Computed values

Task: estimate the ωB97M-V//ωB97X-D3(BJ) result for the gas-phase abstraction Rh(cod)Cp + F → Rh(cyclo[CH2CH2CHCHCH2CHCHCH])Cp + HF (cod: 1,5-cyclooctadiene) (remark: this method missed its lab check on transition metals' reaction enthalpies).
Answer: ΔH_rxn at 298 K -189.5 kJ mol⁻¹, reaction Gibbs energy ΔrG at 100 °C and 1 bar -199.2 kJ mol⁻¹, reaction Gibbs energy ΔrG at 200 °C and 1 bar -202.1 kJ mol⁻¹, reaction Gibbs energy ΔrG at 300 °C and 1 bar -205.1 kJ mol⁻¹ and reaction Gibbs energy ΔrG at 400 °C and 1 bar -208.1 kJ mol⁻¹

Q: What does r²SCAN give for an In atom (bonded to 5 O; 3.22 Å from the defect) at interstitial H (charge +1; as a hydroxyl; nearest metals In at 2.6 Å, In at 2.7 Å, Ga at 2.7 Å, In at 2.8 Å and In at 3.0 Å) in amorphous In-Ga-Zn-O (In:Ga:Zn = 2:1:2) (remark: not checked against measurements; a learned potential made the glass; without the cell's charged background, about 0.2 eV higher per unit of positive charge; with the core hole its sign may differ)?
A: The In 1s binding energy shift in the initial-state approximation, relative to the In mean in the pristine film is 0.08 eV and the In 1s binding energy shift in the initial-state approximation, relative to the same atom without the defect is 0.23 eV.